Calculations on rhombohedral ordered In0.25Ga0.75P0.5As0.5 (No. 160) with DFT (r2SCAN) yield a volume per atom of 22.8 Å³ per atom. With rVV10, we obtain for monoclinic C18H8N4Se2 (No. 12) (1 GPa) a volume per atom of 10.0 Å³ per atom. With DFT (PBEsol), we obtain for tetragonal La2TbAg (No. 123) a volume per atom of 29.0 Å³ per atom. With DFT (r2SCAN), we obtain for monoclinic Cd3Hg3TeS3Se2 (No. 8) a crystal density of 6.459 g/cm³, an average nearest-neighbor distance ⟨dNN⟩ of 2.603 angstrom, a cell length a of 18.71 angstrom, a b-axis length of 4.321 angstrom, a c of 8.628 angstrom and a lattice angle β of the conventional cell of 103.3 deg.